Computed values

La2CoO4 (space group P42/ncm) / r²SCAN / net magnetic moment: 0.00 μB/atom